According to HSE06, the Ti_Hf–F_i center in m-hafnium(IV) oxide (charge -2, spin 1/2, about C1 symmetry, nucleus: F with 3 Hf at 2.19 to 2.37 Å and 5 O at 2.28 to 2.52 Å, part of the defect, 3.25 Å from the atom with the most spin) has a local spin population from Voronoi analysis of 0.003 electrons and a p-orbital spin population in the atom's PAW sphere of 0.001 electrons.

According to HSE06, the Zn_Si–Li_i center in diamond cubic elemental silicon (Fd-3m) (charge 0, spin 1/2, about C1 symmetry, nucleus: Si with 4 Si at 2.36 to 2.37 Å, 5.91 Å from the atom with the most spin) (remark: probably depends on the cell's size) has a local spin population from Voronoi analysis of 0.035 electrons, a l = 0 projected spin population in the atom's PAW sphere of 0.001 electrons, a p-orbital spin population in the atom's PAW sphere of 0.014 electrons and a d-projected spin magnetization within the atom's PAW sphere of 0.002 electrons.